Simulation summary

## Cs₂HgS₈Sn₃ in P2₁2₁2₁, lattice parameters and atomic positions from r2SCAN+rVV10
GLLB-SC results
calculated direct band gap: 3.16 eV
expt.: band gap 2.72 eV (orthorhombic)

## CaH₂O₂ in P3̄m1
vdW-DF-cx results
enthalpy of formation: -1.94 eV per atom
expt.: formation enthalpy -986.09 kJ/mol, or -2.044 eV/atom (single crystal, 298.15 K, solution calorimetry)